DFT results

crystal & space group & case & functional & net magnetization [μB/atom] \\
\hline
monoclinic VSSe & Cm & - & rev-vdW-DF2 & 0.25 \\
cubic MnAu & Pm-3m & - & r2SCAN+rVV10 & 0.00 \\
Pt3Ni4Cu & I4/mmm & at 10 GPa & hybrid DFT (HSE06) & 0.52 \\
orthorhombic ordered Cs1.5Rb0.5IrClBr5 & Pmm2 & - & hybrid DFT (HSE06) & 0.11 \\
trigonal Mn2Ru5Co & P3m1 & - & DFT (r2SCAN) & 1.04 \\
monoclinic ordered MgMnS1.5Se0.5 & Cm & +2% [001] uniaxial strain & hybrid DFT (HSE06) & 0.00 \\
CoAgCu3 & R3m & -2% biaxial strain in the (0001) plane & DFT (r2SCAN) & 0.36 \\
trigonal HfPtVS6 & P-31c & - & r2SCAN+D3(BJ) & 0.11 \\
tetragonal GdSnO & P4/nmm & - & TASK & 2.33 \\
trigonal NiCo4Pd & P3m1 & keeping the PtCo4Pd lattice & OFR2 & 1.33 \\
MnZn12 & Im-3 & - & DFT (PBEsol) & 0.16 \\
tetragonal VGeO4 & I-4 & - & optB86b-vdW & 0.17 \\